Simulation summary

hexagonal Fe3Sc2Si (P63/mmc, #194), As substitutional on Si (As_Si), 1/6 substitution / r²SCAN / lattice parameter a: 5.007 Å / cell parameter along the c axis: 8.084 Å / ⟨d⟩ from the doped site to its 6 NNs: 2.545 Å / ΔV/V (per-atom volumes): 0.502 %
rhombohedral AgBi6In12(10-11) surface (R-3, #148), film thickness 16.2 Å / BEEF-vdW (remark: doubtful: it includes the strain energy of another functional's geometry) / surface energy σ: 0.34 J m⁻²
tetragonal MgScY2 (P4/mmm, #123) / optPBE-vdW (remark: without LO-TO splitting) / highest-frequency Γ mode without LO–TO splitting: 208 cm⁻¹
Cu3Au-type Pt3Sn(311) surface, film thickness 4.8 Å / vdW-DF2 (remark: doubtful: it includes the strain energy of another functional's geometry) / surface energy σ: 0.77 J m⁻²
rhombohedral C5Ti3Zr2 (R-3m, #166), neutral Ti-on-Zr antisite defect (Ti_Zr), supercell size: 40 atoms, reference: pure elements / SOGGA (remark: doubtful: it includes the strain energy of another functional's geometry) / energy of formation: 0.31 eV
tetragonal InLaOSe2 (P4/nmm, #129) / HSE / lattice parameter a: 4.124 Å / cell parameter along the c axis: 13.49 Å / mass per unit volume: 6.193 g cm⁻³ / mean nearest-neighbor separation: 2.480 Å / minimum atomic pair distance r_min: 2.389 Å
tetragonal BiBrCa4Te2(100) surface (I4/mmm, #139), film thickness 15.7 Å / GGA-PBEsol / conduction band minimum below the vacuum level: 2.96 eV
triclinic Ca4LaSTe7Y3 (P1, #1), two solute atoms near each other / HSE (remark: doubtful: it includes the strain energy of another functional's geometry) / pair interaction energy (negative = attractive): -0.137 eV
vacancy-ordered double perovskite Cl6K2Ti(111) surface (Fm-3m, #225), film thickness 5.6 Å / TM (remark: doubtful: it includes the strain energy of another functional's geometry) / surface energy σ: 0.11 J m⁻²
tetragonal AgCa2NRh (P4/mmm, #123) / HSE / electronic density of states near the Fermi level (within about 0.4 eV): 0.328 states/eV per atom / Voigt–Reuss–Hill shear modulus: 42.92 GPa / Hill-averaged Young's modulus: 108.8 GPa / c11: 118.3 GPa / c12: 22.21 GPa / c13: 45.51 GPa
AsGeSe, Te substitutional on As (Te_As) in a sheet, 1/12 substitution / BEEF-vdW (remark: doubtful) / electron work function: 4.21 eV
tetragonal AlPd2SbZr2 (I-42d, #122) / SevenNet-l3i5 (machine-learned potential) (remark: without LO-TO splitting) / highest-frequency Γ mode without LO–TO splitting: 257 cm⁻¹
monoclinic As4Ga3In2P (Cm, #8), neutral vacant In site (Va_In), supercell size: 30 atoms, reference: pure elements / r²SCAN / energy of formation: 3.83 eV
orthorhombic Cd4CuIn2NaS8 (Amm2, #38) / LDA / theoretical electronic band gap: 0.60 eV
monoclinic HgSSn(010) surface (P21/m, #11), film thickness 6.0 Å / HSE / theoretical electronic band gap: 1.25 eV
tetragonal AgLa2Sr(110) surface (P4mm, #99), film thickness 5.3 Å / HSE03 / theoretical electronic band gap: 0.00 eV
rhombohedral Co4FeNi3 (R3m, #160) / GGA-PBEsol / electronic density of states near the Fermi level (within about 0.2 eV): 1.078 states/eV per atom / spin polarization P close to the Fermi level: -64.99 % / highest spin magnetic moment among all atomic sites: 2.354 Bohr magnetons
monoclinic Mo10PSi5 (C2, #5), neutral vacant Si site (Va_Si) (next to 10 Mo), 32 atoms per supercell / r²SCAN / average displacement of first-nearest-neighbor atoms away from the defect site: -0.042 Å / maximum displacement of a host atom from its unrelaxed position: 0.130 Å
open-framework Si (Si24), Rh at a substitutional site (Rh_Si) (site 3 of 3), 1/36 substitution / vdW-DF-cx (remark: doubtful: the moment doesn't fit the electron count, so bands are partly filled on this k-mesh) / total spin moment m_s of the cell: 0.763 Bohr magnetons / highest spin magnetic moment among all atomic sites: 0.155 Bohr magnetons
orthorhombic BrTeY (Pmmn, #59) / LDA (remark: doubtful) / hole conductivity effective mass (directional harmonic mean): 0.449 m0
HfZrN2O (I4mm), (100) surface, 6.0 Å film / GGA-PBEsol / surface energy σ: 1.20 J m⁻²
Mg4Ag4Bi3Sb (I4mm) / WC (remark: doubtful: it includes the strain energy of another functional's geometry) / formation energy referenced to the P4/nmm phases of MgAgBi and MgAgSb: 3.968 meV per atom
tetragonal CoFe4Ni15 (P4/mmm, #123), Al substitutional on Fe (Al_Fe) (site 1 of 2), with 25% aluminum / GGA-PBEsol / electronic density of states near the Fermi level (within about 0.4 eV): 0.944 states/eV per atom / spin polarization P close to the Fermi level: -57.85 % / total spin moment m_s of the cell: 18.75 Bohr magnetons / highest spin magnetic moment among all atomic sites: 2.870 Bohr magnetons
triclinic MoS6W2 (P1, #1), Cl substitutional on S (Cl_S) (site 5 of 6), 1/24 substitution / r²SCAN+D3(BJ) / lattice parameter a: 3.178 Å / unit-cell edge length b: 7.187 Å / cell parameter along the c axis: 7.866 Å / ⟨d⟩ from the doped site to its 3 NNs: 2.532 Å / ΔV/V (per-atom volumes): 0.481 %
orthorhombic Cu5Sn(100) surface (Cmmm, #65), film thickness 3.8 Å / HSE / theoretical electronic band gap: 0.00 eV [experiment: bulk Cu5Sn (phase not stated): band gap = 0 eV (metallic, no gap)]
cubic BiRu2Sc(110) surface (Fm-3m, #225), film thickness 9.1 Å / HSE (remark: doubtful: it includes the strain energy of another functional's geometry) / surface energy σ: 1.75 J m⁻²
trigonal Co2NiTe6 (P-31m, #162), freestanding sheet, 1 ML / vdW-DF / electron work function: 4.87 eV
Hf3VN4 (Pm-3m) / SevenNet-l3i5 (machine-learned potential) (remark: not the ground state) / V/N: 11.3 Å³ per atom
GaAlAsSb (Cm), (010) surface, 10.6 Å film / MS1 (remark: doubtful: it includes the strain energy of another functional's geometry) / surface energy σ: 0.44 J m⁻²
V2Ti2O7 (C2/m), (010) surface, 4.3 Å film / r²SCAN+D3(BJ)-ATM / conduction band minimum below the vacuum level: 3.84 eV
Ta5Nb6Pd (Immm), (001) surface, 20.6 Å film / HSE / theoretical electronic band gap: 0.00 eV
tetragonal Rh2SiTi(100) surface (I4/mmm, #139), film thickness 7.8 Å / HSE12s+SOC / electronic density of states near the Fermi level (within about 0.2 eV): 0.431 states/eV per atom